1. Au4SrBa (P6/mmm, #191): SCAN (remark: doubtful: it includes the strain energy of another functional's geometry) ΔE_f -0.89 eV/atom
2. AuCs2H5 (I4mm, #107): RPA@r²SCAN ΔE_f -0.14 eV/atom
3. Al2GaAuLa (Imm2, #44): HSE06 hybrid DFT (remark: doubtful: it includes the strain energy of another functional's geometry) ΔE_f -0.72 eV/atom
4. Te4As3PSe2 (Cm, #8): PET-OMAD-S+D3(BJ) (machine-learned potential) ΔE_f -0.04 eV/atom
5. chalcopyrite CdGeP2 (I-42d): BEEF-vdW ΔE_f -0.10 eV/atom [measured: formation enthalpy -97.2 kJ/mol]
6. Ac2ZnO4 (I4/mmm, #139): r2SCAN meta-GGA ΔE_f -3.02 eV/atom
7. Pt4Pd3Si (I4/mmm): HSE06 hybrid DFT ΔE_f -0.30 eV/atom
8. Ag3Rb2KSb2 (R-3m, #166): r2SCAN meta-GGA ΔE_f -0.40 eV/atom
9. Cd3SeTe2 (Immm, #71): PET-OMAD-S (machine-learned potential) ΔE_f -0.32 eV/atom
10. HgMg2O3 (P-6m2, #187): r2SCAN meta-GGA ΔE_f -1.87 eV/atom
11. Mg3HgTe2Se2 (Cmm2, #35): MS0 ΔE_f -0.93 eV/atom
12. Sc4As3S (Cmmm, #65): PET-MAD-S 1.6 (machine-learned potential) ΔE_f -1.75 eV/atom
13. zinc indium selenide (ZnIn2Se4) (Fd-3m, #227): PET-OMat-S (machine-learned potential) ΔE_f -0.54 eV/atom
14. BiCd2MgClI2 (Pm, #6): MACE-MPA-0 (machine-learned potential) ΔE_f -0.72 eV/atom
15. Cd4Mg2Se5Te (Cm): r2SCAN meta-GGA ΔE_f -0.93 eV/atom
16. Al2MgSeS2Te (P1, #1): DFT (PBEsol) ΔE_f -0.95 eV/atom